First-principles data

Calculations on RbScSiSe₄ (P2₁/m) with r2SCAN+rVV10 yield a formation enthalpy of -1.3 eV/atom. With r2SCAN+rVV10, we obtain for Cs₃NpSb₂Te₆ (C2/m) a formation enthalpy of -0.9 eV/atom. Calculations on CuPdCl₄ (C2/m) with r2SCAN+U+rVV10 yield a formation enthalpy of -0.6 eV/atom. With r2SCAN+U+rVV10, we obtain for K3Ag2NiCl8 (P-3m1) a formation enthalpy of -1.3 eV/atom.